First-principles data

compound	symmetry	method	remark	result
In$_3$BP$_4$	P$\bar{4}$m2	GFN1-xTB (tight binding)	-	lowest q = 0 optical phonon frequency ν$_{opt}$ (minus sign if imaginary) 34.46 cm-1
SrCaF2Br2	P-1	PBEsol	without LO-TO splitting	top zone-centre optical mode 398 cm-1